formula & symmetry & system & measured & theory & remark & result \\
\hline
SiTi & Cmmm & Amm2 symmetry before relaxation & SiTi (Pnma): formation enthalpy -159 kJ/mol & PBE & doubtful: it includes the strain energy of another functional's geometry & ΔH$_f$ -0.52 eV per atom \\
Y4Sb2Te3 & P-43m & - & - & LDA & - & ΔH$_f$ -0.73 eV per atom \\
WN & P63/mmc & - & - & vdW-DF-cx & - & calculated energy gap 0.00 eV \\
Hf$_2$N$_2$S & P6$_3$/mmc & - & - & PBE & - & incompressibility 171 GPa \\
PbSiC2 & P3m1 & - & - & PBEsol & - & calculated minimum direct band gap 0.389 eV \\
O3-NaS$_2$Ti & R$\bar{3}$m & - & - & r²SCAN & - & density of states N(E) averaged over approximately E$_F$ ± 0.2 eV 0.317 states/eV per atom; mean Fermi speed 2.542 10⁵ m/s; electron spin polarization in an energy window around E$_F$ 85.67 %; maximum atom-resolved spin moment 0.828 Bohr magnetons \\
Ca$_3$GeSe$_4$ & Pmmm & - & - & PBEsol & - & minimum optical phonon frequency ω$_{min}$ at the Γ point (imaginary modes negative) -86.69 cm-1 \\
TlAlPAs & P3m1 & - & - & PET-MAD-S 1.6+D3(BJ) (machine-learned potential) & - & ΔH$_f$ -0.20 eV per atom \\
In$_3$N$_5$Y$_2$ & I4/mmm & - & - & PBEsol & without LO-TO splitting & top zone-centre optical mode 590 cm-1 \\
GeNbSiTi & Pmmm & - & - & PBEsol & - & calculated energy gap 0.00 eV \\
WAl4 & Cm & +0.5% biaxial strain in the (010) plane & - & PBE & - & V/N 16.3 Å^3/atom \\
Si$_2$TaZr & Pmc2$_1$ & - & - & PET-MAD-S 1.6 (machine-learned potential) & - & incompressibility 169 GPa \\
rutile HfO$_2$ & - & - & - & TPSS & doubtful: it includes the strain energy of another functional's geometry & energy difference ΔE with respect to the Pca21 phase 31.76 meV per atom \\
GaO$_3$Sc & R3c & (0001) biaxial strain, ε = +1% & - & PBE & - & strain along the (0001) plane normal -0.775 % \\
CuNi & Cmmm & - & - & r2SCAN+rVV10 & doubtful: the average over energy may be far from the value at the Fermi level itself, and can even change the other way & density of states N(E) averaged over approximately E$_F$ ± 0.2 eV 0.867 states/eV per atom \\
GaSb-I & - & - & band gap 0.72 eV (sphalerite) & PBE0 & - & calculated energy gap 1.22 eV \\
BBiSc$_3$ & Pm$\bar{3}$m & - & - & MACE-MPA-0 (machine-learned potential) & - & incompressibility 65 GPa \\
Cr$_3$N$_8$Nb$_2$Zr$_3$ & Pm & - & - & MACE-MPA-0 (machine-learned potential) & - & incompressibility 225 GPa \\
F$_6$HgMoRb$_2$ & Fm$\bar{3}$m & - & - & vdW-DF-cx & doubtful: it includes the strain energy of another functional's geometry & ΔH$_f$ -2.41 eV per atom \\
HfSi$_4$Ti & F222 & 2.5 GPa & - & r²SCAN & - & density of states N(E) averaged over approximately E$_F$ ± 0.2 eV 0.323 states/eV per atom \\
CLiO$_2$ & P2$_1$/c & - & - & rev-vdW-DF2 & - & m$_h$* (harmonic average over directions) 1.771 m₀ \\
Co$_6$NbTa & P4/mmm & - & - & PBE & - & density of states N(E) averaged over approximately E$_F$ ± 0.2 eV 0.996 states/eV per atom \\
Zn2SSe & R3m & +1.6% uniaxial strain along [0001] & - & PBE & - & V/N 22.5 Å^3/atom \\
Ga$_2$Li & P6/mmm & - & - & PBE+D3(BJ) & - & V/N 16.3 Å^3/atom \\